DFT results

Calculations on hexagonal Zn3Mo2N4 in No. 186 with DFT (r2SCAN) yield a formation energy per atom of -0.4 eV/atom. Calculations on Zr5FeAu2 in Cmcm with DFT (r2SCAN) yield a crystallographic density D_x of 9.36 g/cm3, a decomposition energy (negative if stable) of 60 meV atom⁻¹, a cohesive energy per atom of 5.32 eV/atom and a total DOS at the Fermi energy of 0.84 per eV per atom. With DFT (r2SCAN), we obtain for rhombohedral AlPO4 in No. 160 a crystallographic density D_x of 2.00 g/cm3, a decomposition energy (negative if stable) of 212 meV atom⁻¹ and a cohesive energy per atom of 5.70 eV/atom. As measured, AlPO4 (berlinite, hexagonal, P3121) has a density of 2.618 g/cm³ (X-ray). With hybrid DFT (HSE06), we obtain for monoclinic TiVO4 in No. 8 a formation energy per atom of -2.9 eV/atom. With DFT (r2SCAN), we obtain for a (110)-oriented double perovskite Cs2InSbCl6 surface a surface energy σ of 0.1 J/m². With DFT (r2SCAN), we obtain for rhombohedral Co7Pt6 in No. 166 a magnetic moment per atom of 1.2 μB/atom. Calculations on orthorhombic Na3Mn2P3 in No. 74 with DFT (r2SCAN) yield a largest local moment of 3.65 μB, a net magnetization of 0.00 T and a lowest energy among non-FM spin configurations, referenced to FM of -513 meV per magnetic atom. With BEEF-vdW against the same mixture relaxed again, we obtain for PbTiO4 in P2/c (compare: mixture) a ΔE vs. competing-phase mixture (BEEF-vdW) of 10 meV atom⁻¹. With DFT (r2SCAN), we obtain for monoclinic Hf3Ti2Co2Pd13 in No. 12 a computed energy band gap of 0.0 eV. Calculations on tetragonal MnCo in No. 129 with DFT (r2SCAN) yield a K_0 of 132 GPa. Calculations on the (10-17) surface of Ca5TeS4 in R-3m with r²SCAN+rVV10 yield a surface energy σ of 0.7 J/m². With DFT (r2SCAN), we obtain for tetragonal SrV3In5 in No. 129 a largest local moment of 1.71 μB, a net magnetization of 0.01 T and an abs((N_↑ − N_↓)/(N_↑ + N_↓)) at E_F of 4 %. With DFT (r2SCAN), we obtain for triclinic WCu in No. 2 a crystallographic density D_x of 14.85 g/cm3, a decomposition energy (negative if stable) of 61 meV atom⁻¹, a cohesive energy per atom of 5.87 eV/atom and a total DOS at the Fermi energy of 0.37 per eV per atom. Calculations on orthorhombic GaGeO4(CO2) in No. 59 with r²SCAN+rVV10 yield a crystallographic density D_x of 3.58 g/cm3, a decomposition energy (negative if stable) of 268 meV atom⁻¹ and a cohesive energy per atom of 4.97 eV/atom. Calculations on rhombohedral LiBePO4 in No. 146 with an optimally tuned hybrid (PBE-based) yield a computed E_g^dir − E_g (optimally tuned hybrid) of 0.11 eV, a tuned short-range Fock exchange fraction α of 37.1 % and a spread of the Wannier function used for tuning of 1.47 Å². With hybrid DFT (HSE06), we obtain for monoclinic Ca5P3 in No. 12 a computed energy band gap of 0.0 eV.